| Crystal | Space group | Theory | Result |
|---|---|---|---|
| K₂CuZnSb₂(11-22) | P-6m2, hexagonal | r²SCAN+rVV10 | surface formation energy 0.52 J m-2 |
| Be₂GeO₄ | I-4, tetragonal | HSE06 | theoretical minimum direct energy gap 6.11 eV |